Calculated properties

Crystal & Symmetry & System & Theory & Result \\
\hline
InGa7Te3Se5 & P3m1 & - & rev-vdW-DF2 & computed band gap 0.17 eV \\
Zn3HgS2Se2 & Pmm2 & using the Cd3HgS2Se2 cell parameters & DFT (PBE) & computed smallest direct gap 0.156 eV \\
Y5Sb3 (yttrium antimonide) & P63/mcm & - & DFT (PBEsol) & density of states within about 0.4 eV of the Fermi level 0.762 states/eV per atom \\
InLiH2F2 & R3m & pressurized to 6 GPa & optB88-vdW & hole mass (harmonic mean over directions) 0.789 m_e \\